Calculations on Ag incorporated on the Fe sublattice in FeCo8Ni (space group Pm) (1 of 4 replaced) with r2SCAN yield a density of states within about 0.4 eV of the Fermi level of 0.812 states/eV per atom, a spin polarisation near the Fermi level of -70.02 %, a net spin moment of the cell of 68.03 μB and a largest spin moment on one atom of 2.920 μB.

With r2SCAN, we obtain for Se incorporated on the Cu sublattice (site 1 of 2) in luzonite Cu3AsS4 (1 of 12 replaced) a density of states within about 0.4 eV of the Fermi level of 0.387 states/eV per atom.

With TM, we obtain for a neutral vacancy on the Ti sublattice in Mg2Ti3AlS8 (space group R-3m) (28-atom host supercell) a density of states within about 0.4 eV of the Fermi level of 0.339 states/eV per atom, a spin polarisation near the Fermi level of 48.84 %, a net spin moment of the cell of 1.964 μB and a largest spin moment on one atom of 0.551 μB.

Calculations on Zn2CuAg (space group Imma) with r2SCAN yield a density of states within about 0.4 eV of the Fermi level of 0.253 states/eV per atom.

With WC, we obtain for Nb2WSi3Ge3 (space group C2) a density of states within about 0.4 eV of the Fermi level of 0.326 states/eV per atom.

Calculations on a neutral Al-on-Rh antisite defect in TiRh4Zn2Al (space group P4/mmm) (32-atom host supercell) with r2SCAN+rVV10+SOC yield a density of states within about 0.4 eV of the Fermi level of 0.270 states/eV per atom.

Calculations on Ta incorporated on the Y sublattice (next to 2 Cu, 3 S and 1 Se) in Y4CuSeS2 (space group P2/m) (1 of 16 replaced) with rev-vdW-DF2 yield a density of states within about 0.4 eV of the Fermi level of 0.503 states/eV per atom.

With HSE12s+SOC, we obtain for a neutral S vacancy (next to 6 Sr) in Sr2YS3 (space group P-3m1) (24-atom cell) a density of states within about 0.4 eV of the Fermi level of 0.252 states/eV per atom.

With r2SCAN, we obtain for neutral C in an interstitial position in YTa2N4 (space group Cmcm) (42-atom host supercell) a density of states within about 0.4 eV of the Fermi level of 0.022 states/eV per atom.

With LDA, we obtain for Zn incorporated on the Mn sublattice in phi-Mn3Al10 (1 of 6 replaced) a density of states within about 0.4 eV of the Fermi level of 0.545 states/eV per atom, a spin polarisation near the Fermi level of -1.23 % and a largest spin moment on one atom of 0.604 μB.

Calculations on Zr6RhSb2 (space group P31m) with r2SCAN+SOC yield a density of states within about 0.4 eV of the Fermi level of 0.744 states/eV per atom.

Calculations on Lu incorporated on the Y sublattice in Y3Rh9Sn3Si2 (space group P-62m) (1 of 6 replaced) with r2SCAN yield a density of states within about 0.4 eV of the Fermi level of 0.270 states/eV per atom.